crystal & symmetry & theory & result \\
\hline
C$_5$H$_{12}$ClNO & P2$_1$/c & r2SCAN+rVV10 & occupation n_2p per C atom 2.9; centroid of the occupied C 2p PDOS (E$_{VBM}$ = 0) -3.97 eV; occupation n_1s per H atom 0.6; centroid of the occupied H 1s PDOS (E$_{VBM}$ = 0) -4.84 eV; occupation n_2p per O atom 4.8; centroid of the occupied O 2p PDOS (E$_{VBM}$ = 0) -3.25 eV \\
Cs2HoTmO4 & P-3m1 & DFT-r2SCAN & mean atomic volume 18.0 Å^3/atom \\